{"compound": "W3SeS5", "system": "sheet", "method": "HSE06", "remark": "doubtful: it includes the strain energy of another functional's geometry", "energy of mixing from WS2 and WSe2 as such sheets [meV/atom]": 0.189}
{"compound": "W₃Se₄S₂", "system": "2D slab", "method": "Stillinger-Weber (force field)", "remark": "doubtful: the cell and its end members may not have kept one structure", "energy of mixing from WS2 and WSe2 as such sheets [meV/atom]": 8.211}
{"compound": "W₃Se₅S", "system": "2D slab", "method": "GFN1-xTB (tight binding)", "remark": "doubtful: the cell and its end members may not have kept one structure", "energy of mixing from WS2 and WSe2 as such sheets [meV/atom]": -1.892}